Calculated properties

According to rVV10, triclinic ordered Zn0.5Cd0.5AlBr4 (No. 1) (remark: doubtful) has a directionally averaged hole effective mass (harmonic mean) of 1.935 m_0.
At the r²SCAN level, monoclinic ordered Cu2Sn0.5Ge0.5S3 (No. 8) (ε_biax = +3% in the (100) plane, all other strains zero) shows an E_strain of 18.58 meV atom⁻¹ and a mean in-plane stress σ_∥ (positive = tensile) of 4.818 GPa.
At the r²SCAN level, LaCu4In (F-43m) (+1% biaxial strain in the (001) plane) (remark: without LO-TO splitting) shows a highest optical phonon frequency at Γ of 210 cm-1.
At the r²SCAN level, tetragonal Zr2Al (No. 139) shows a volume of 20.7 A^3/atom.
According to GGA-PBEsol, triclinic SrCuAgSnSSe3 (No. 1) has a Hill-averaged shear modulus G_H of 14.66 GPa, a Young's modulus (Voigt–Reuss–Hill average) of 39.07 GPa, a ν_H of 0.332, a longitudinal sound velocity v_l (polycrystalline) of 3.248 km s⁻¹ and an isotropic aggregate V_S of 1.627 km s⁻¹.
According to HSE06, CaZnOS (P63mc) (remark: without LO-TO splitting) has a highest optical phonon frequency at Γ of 622 cm-1.
According to HSE06, hexagonal KCdP (No. 194) has a minimum optical phonon frequency ω_min at the Γ point (imaginary modes negative) of 47.16 cm-1.
At the PET-OMat-S (machine-learned potential) level, tetragonal CoNi2Cd3 (No. 123) (lattice fixed to that of CoNi2Ga3) (remark: without LO-TO splitting) shows a highest optical phonon frequency at Γ of 314 cm-1.
According to LDA, cubic Sc3SnO (No. 221) has a B_0 of 118 GPa.
At the GGA-PBEsol level, monoclinic ordered Na2Al0.5In0.5I3 (No. 12) (remark: doubtful: it relaxed to a cell whose proportions differ from the given one's by over 8%) shows a formation energy from the elements of -1.04 eV per atom.
At the rVV10 level, rhombohedral Ge3SeS5 (No. 146) shows a B_0 of 40 GPa.
According to GGA-PBEsol, tetragonal ordered Ga0.5Al0.5N (No. 129) (+0.8% (001) biaxial strain) has a volume of 9.0 A^3/atom.